Simulation summary

Compound	System	Method	Remark	Result
non-crystalline In–Ga–Zn oxide with [In]:[Ga]:[Zn] = 5:1:3	Zn atom (bonded to 4 O at 1.92 to 2.00 Å), defect-free, quenched sample 2	HSE06 on r²SCAN geometries	such values missed their lab check; a learned potential made the glass; the sign means little, as η is near 1	C_Q(⁶⁷Zn) 19.3 MHz
one Li atom on a freestanding ML h-BN membrane with a single N-site vacancy (V_N)	at the transition state for passing through	r²SCAN+rVV10	-	vertical displacement from the sheet midplane, upward positive -0.55 Å; Bader partial charge of lithium 0.85 e; Hirshfeld atomic spin moment, Li 0.10 μ_B; total magnetisation 0 μ_B; nearest-neighbor Li–B distance 1.80 Å; nearest-neighbor Li–N distance 2.06 Å